Simulation summary

We ran DD-PBE0 on HSE06 geometries on a vacant O site adjacent to a W-for-Hf substitution in monoclinic HfO₂ [P2₁/c] (charge 0, spin 1, on the O site with 4 Hf at a mean 2.20 Å, about C1 symmetry, nucleus: Hf with 6 O at 2.01 to 2.27 Å, 3.32 Å from the atom with the most spin) (remark: hardly checked against measurements for such a metal; the isotropic part lacks core polarization) and found that its isotropic ¹⁷⁷Hf hyperfine coupling a is -9.43 MHz and its axial ¹⁷⁷Hf hyperfine coupling b (A∥ = a + 2b) is -0.80 MHz.